hybrid DFT (HSE06) gives InGaAl2O6 (space group C2/c) a calculated minimum direct band gap of 3.54 eV.
r²SCAN+U+rVV10 predicts that MgZn₃V₄O₁₄ (space group P1) (no spin) has a G-modulus of 32.3 GPa and a modulus of elasticity of 82.2 GPa.